Simulation summary

Calculations on the neutral Mn_Na defect (site 3 of 3) in Mn1 Na2 Se4 Si1 (P-4, tetragonal) (32-atom simulation cell, with respect to the elemental phases) with DFT (r2SCAN) yield a formation energy of 2.31 eV. With hybrid DFT (HSE06), we obtain for Cl6 Cs1 V1 (F-43m, cubic) a computed band gap of 2.16 eV. Calculations on the neutral C_i defect in Ba8 Pt4 Sr1 (P-1, triclinic) (calculated in a cell of 26 atoms) with optPBE-vdW yield a density of states within about 0.4 eV of the Fermi level of 0.670 states/eV per atom. Calculations on the neutral V_Sn defect in In5 Sn2 (C2/m, monoclinic) (supercell size: 28 atoms, chemical potential limit: In-rich) with DFT (PBEsol) yield a formation energy of 0.31 eV. Calculations on a neutral Ti vacancy in CuTiZrS4 (Imma) (28-atom cell, from the pure elements) with r2SCAN+D3(BJ)-ATM yield a formation energy of 4.09 eV. With DFT (PBEsol), we obtain for the Zr_Pr defect in Pr1 Ru1 Si1 (P4/nmm, tetragonal) (1/8 substitution) a substitution energy of 0.23 eV. With DFT (PBEsol), we obtain for Cd substituting for Tl in TlTaF6 (R-3) (1 in 4) a computed widest gap near the Fermi level of 2.737 eV and a computed gap between filled and empty levels of 0.109 eV. With DFT (PBEsol), we obtain for the neutral V_H defect in Al1 Cs1 H2 (Cmcm, orthorhombic) (calculated in a cell of 64 atoms) a computed widest gap near the Fermi level of 0.758 eV and a computed gap between filled and empty levels of 0.758 eV. Calculations on copper(I) tetrathiophosphate (P-43m, cubic) with DFT (LDA) yield a density of states within about 0.4 eV of the Fermi level of 0.179 states/eV per atom. Calculations on C1 Si4 Ta2 Zr4 (C2/m, monoclinic) with DFT (r2SCAN) yield a mean distance from C to its 6 nearest neighbours of 2.343 Å and a mean distance from Si to its 6 nearest neighbours of 2.612 Å. With r2SCAN+rVV10, we obtain for Mo1 Nb3 S7 Se1 (R3m, rhombohedral) a density of states within about 0.4 eV of the Fermi level of 0.542 states/eV per atom. Calculations on a (110) film of F4 O2 Rb2 Te1 (~10 Å thick ({10-10} of the parent hexagonal lattice), outermost Rb replaced by Tl) with DFT (LDA) yield an electron affinity of 3.85 eV.